Within HSE06, Al4Sb3As (R-3m, no. 166) (pressurized to 3 GPa) is found to have a density of states N(E) averaged over approximately E_F ± 0.2 eV of 0.344 states/eV per atom.

Within r2SCAN, Ir2RhPt (Pmm2, no. 25) is found to have a density of states N(E) averaged over approximately E_F ± 0.2 eV of 1.029 states/eV per atom, an avg. Fermi velocity v_F of 4.638 10⁵ m/s, an unscreened plasma energy averaged over polarisation directions of 7.827 eV and a ⟨ρλ⟩ (orientational average) of 5.086 10⁻¹⁶ Ω m².

PbRe2O6 (P-31m, no. 162) was studied in r2SCAN, where its density of states N(E) averaged over approximately E_F ± 0.2 eV equals 0.310 states/eV per atom and its spin polarization around the Fermi energy equals 99.94 %.

Within BEEF-vdW, Cs2HgCl (Cmcm, no. 63) (remark: doubtful) is found to have a density of states N(E) averaged over approximately E_F ± 0.2 eV of 0.554 states/eV per atom.